YClBr$_{2}$ (space group C2/m), sheet, 2 layers thick by rVV10 → cleaving energy 0.2 J m⁻²
Rb$_{8}$Na$_{4}$Bi$_{3}$As (space group Imm2) by DFT-PBEsol → incompressibility 13 GPa
h-TiAl$_{2}$, Cu$_{Al}$ (site 3 of 3), sublattice concentration 1/24 by DFT (LDA) (remark: doubtful: it includes the strain energy of another functional's geometry) → substitution energy 0.5 eV
AgCu9 (space group P4/mmm), (101) surface, 10.2 Å film by DFT-HSE06 → computed band gap 0.0 eV
Na$_{2}$Mn$_{3}$Cl$_{8}$ (space group R$\bar{3}$m) by MN15 → computed width of the largest electronic gap close to E$_{F}$ 6.670 eV, computed HOMO-LUMO gap 6.670 eV, maximum site-projected spin moment 4.581 μ_B
MoRu$_{2}$Co (space group P$\bar{6}$m2) by HISS (remark: doubtful: the run may have ended in a false, metastable or unconverged electronic or spin state) → maximum site-projected spin moment 2.490 μ_B
orthorhombic RbLi2F3 (space group Immm) by mBEEF → directionally averaged hole effective mass (harmonic mean) 2.394 m_0
Ta$_{2}$VO$_{6}$ (space group P$\bar{3}$1m), Va$_{O}$[0], 27-atom simulation cell by BLYP → computed width of the largest electronic gap close to E$_{F}$ 0.221 eV, computed HOMO-LUMO gap 0.221 eV
CdI2-type TiTe$_{2}$, Se$_{Te}$, sublattice concentration 1/18 by vdW-DF-cx (remark: doubtful: it includes the strain energy of another functional's geometry) → substitution energy -0.7 eV
CrWN$_{2}$ (space group R3m) by DFT-PBEsol (remark: not the ground state) → magnetization M 0.3 μ_B/atom
α-cristobalite SiO2 (space group P41212), (101) surface, 8.2 Å film by DFT-r2SCAN → E$_{vac}$ − E$_{CBM}$ 2.8 eV; vs expt.: SiO2 (phase not stated): electron affinity 0.9 eV
imiterite (Ag$_{2}$HgS$_{2}$) (space group P2$_{1}$/c), (010) surface plane, 11.8 Å thick by PET-MAD-S 1.6 (machine-learned potential) → E$_{surf}$ 0.5 J m⁻²